HISS gives an O vacancy with added H and F near the interface of amorphous SiO2 on amorphous InGaZnO4 (2.2 Å into the amorphous InGaZnO4 from interface 1) (remark: one site in one model; not checked against measurements) an E_b(H + F), free-atom reference, positive if bound, E_F at E_C(amorphous InGaZnO₄) of 7.30 eV.
r2SCAN gives an O vacancy with added H and F near the interface of monoclinic HfO2(001) on amorphous SiO2 (0.2 Å into the monoclinic HfO2 from interface 1) (remark: one site in one model; includes a wider rearrangement of the stack; not checked against measurements) a fixed-charge (q = -1) binding energy relative to free H and F atoms, positive if bound of 8.69 eV.